DFT results

1. D019 Co3Pt (P63/mmc): r2SCAN net magnetization 1.51 μB/atom
2. rhombohedral Ba2MnB6O12 (R-3): r2SCAN+U (remark: the magnetic order is undecided) net magnetization 0.24 μB/atom
3. tetragonal GeV2O6 (P42/mnm): r2SCAN+U net magnetization 0.00 μB/atom
4. Fe15Ir (Pm-3m): r2SCAN net magnetization 2.56 μB/atom
5. Ni3Ga (Pm-3m): r2SCAN net magnetization 0.24 μB/atom; vs experiment: Ni3Ga (Pm-3m): saturation moment per atom 0.029 μB (doped with 0.1 at.% Fe; printed per Fe atom, magnetization)
6. beta-Al2TiO5 (Cmcm): r2SCAN net magnetization 0.00 μB/atom
7. tetragonal GeSiO4 (I-4): r2SCAN net magnetization 0.00 μB/atom
8. cubic Rb2LiScF6 (Fm-3m): r2SCAN net magnetization 0.00 μB/atom
9. orthorhombic Al4CO4 (aluminium tetraoxycarbide) (Cmc21): r2SCAN+rVV10 net magnetization 0.00 μB/atom
10. InAsS (Pnma): r2SCAN+rVV10 net magnetization 0.00 μB/atom
11. Y3Pd2Ga9 (Immm): r2SCAN net magnetization 0.00 μB/atom
12. CaCo5P3 (Cmcm): r2SCAN net magnetization 0.00 μB/atom